First-principles data

hydroxylated m-HfO2(-111) slab carrying 2.3 terminal OH and 2.3 bridging OH groups per square nanometre, reaction O-H* + SiH2(NHtBu)2 → O-SiH2(NHtBu)* + tBuNH2 (first ligand exchange), simulation cell of area 1.31 nm² | r2SCAN+rVV10 | outward dipole of the supercell after the reaction and removal of any gaseous by-product, minus that of the pre-reaction surface 0.43 e Å
amorphous Ga2O3, O atom (bonded to 3 Ga; 2.74 Å from the defect) at interstitial H (charge -1; as a hydroxyl; nearest metals Ga at 2.4 Å, Ga at 2.5 Å, Ga at 2.8 Å, Ga at 3.0 Å and Ga at 3.0 Å) | LAK on r2SCAN geometries (remark: such values missed their lab check; a learned potential made the glass; metals trap two of the electrons; includes a lasting rearrangement of the glass) | oxygen-17 quadrupolar coupling C_Q 6.62 MHz
C2H5 adsorbed on Ru(0001) precovered with 1.9 chd per nm², 1.59 nm² cell, chd: 1,3-cyclohexadiene | rev-vdW-DF2 (remark: this method missed its lab check on clean surfaces; the clean surface's cell may differ in width) | adsorption energy relative to that on the clean surface (positive = destabilized) 0.19 eV
amorphous gallium zinc oxide with an atomic Ga:Zn ratio of 1:1, Ga atom (bonded to 5 O; to 4 O without the defect; 3.77 Å from the defect) at an O vacancy (charge 0; the missing O was bonded to 2 Ga and 1 Zn; nearest metals Ga at 1.5 Å, Ga at 1.6 Å, Zn at 2.3 Å, Zn at 3.3 Å and Ga at 3.6 Å) | LAK on r2SCAN geometries (remark: such values missed their lab check; a learned potential made the glass) | nuclear quadrupole coupling constant C_Q of ⁷¹Ga -18.5 MHz
gas-phase dissociative ionization e⁻ + NbEtF4 → NbF4⁺ + C2H5 + 2 e⁻ | CCSD(T)//ωB97X-D3(BJ) (remark: not checked against measurements) | reaction threshold energy from thermochemistry at 0 K 10.48 eV
rhombohedral YOF (R-3m), Se on O's site | G₀W₀@r2SCAN + r2SCAN relaxation energies (remark: a charge may not be stable; the carriers may be the host's own; the host's gap may be too narrow; the carriers probably lie mostly on the host's atoms; not converged with the cell's size; not checked against measurements) | (-2/-3) thermodynamic transition level above the valence band edge 7.19 eV
amorphous In-Ga-Zn oxide (In:Ga:Zn = 4:1:1), O atom (neighbours Ga at 1.88 Å (which has 4 O), In at 2.20 Å (5 O), In at 2.22 Å (6 O), In at 2.32 Å (6 O)), defect-free, quenched sample 7 | r2SCAN ΔSCF (remark: not checked against measurements; a learned potential made the glass) | E_B(O 1s) − ⟨E_B(O 1s, defect-free film)⟩ 0.42 eV
Zn in place of Al at the 180° domain wall on (10-10) in wurtzite AlN, the zigzag inversion boundary IDB*, charge -1, one defect per 185 Å² of wall, wall moving held flat | LDA on r2SCAN+rVV10 geometries (remark: not checked against measurements) | barrier to domain-wall motion in the defect-free reference, same wall area 5.791 eV
α-Al2O3 (R-3c), Y on Al's site next to Y on Al's site, charge +1, spin 1/2, about C1 symmetry, nucleus: Y with 9 O at 2.03 to 2.88 Å, part of the defect, 2.51 Å from the atom with the most spin | DFT-HSE06 (remark: the isotropic part lacks core polarization) | ⁸⁹Y principal hyperfine coupling constant (smallest in magnitude) 5.61 MHz | ⁸⁹Y principal hyperfine coupling constant (intermediate in magnitude) 8.30 MHz | ⁸⁹Y HFC principal value (largest in magnitude) 8.49 MHz
Al (Fm-3m), randomly placed Mo atoms on Al sites, 12.0 per 100 lattice sites, atoms at rest, averaged over directions | r2SCAN + Kubo-Greenwood on PBEsol geometries | ρ_0 99.9 μΩ·cm | residual resistivity per unit defect concentration 8.3 μΩ cm per % of sites
amorphous phase of In-Ga-Zn-O with 2:2:1 cation stoichiometry, O atom (neighbours Ga at 1.87 Å (which has 4 O), Zn at 1.97 Å (4 O), Zn at 2.07 Å (5 O), In at 2.36 Å (6 O)), quenched, defect-free, sample ID 7, 1 eV broadening applied, energy calibrant: measured ZnO peak | LAK with a full core hole on r2SCAN geometries (remark: such values missed their lab check; a learned potential made the glass) | photon energy at which the O K-edge absorption cross section first reaches 0.25 Mb 532.55 eV | center of gravity of the O K-edge absorption from 528 to 548 eV 538.21 eV | energy of the 1st of 2 peaks in the oxygen K-edge X-ray absorption spectrum 535.5 eV | photon energy of O K-edge absorption peak 2 of 2 536.8 eV
tetragonal (P42/nmc) Hf0.25Zr0.75O2 with Ga on 12.5% of the cation sites and compensating vacancies on 3.12% of the O sites, stress-free, one quasi-random Zr21Hf7Ga4O62 cell | DFT-r2SCAN (remark: the same calculation in r2SCAN+rVV10 missed its lab check; the polar phase is strongly distorted; the tetragonal cell is distorted, and is tetragonal only on average) | energy relative to the polar o-phase (Pca2_1) -31.4 meV per formula unit